Calculated properties

RbK2Br3 (space group P1) by rev-vdW-DF2 (remark: doubtful: it includes the strain energy of another functional's geometry) → formation energy referenced to the R3m phases of RbBr and KBr 4.164 meV atom⁻¹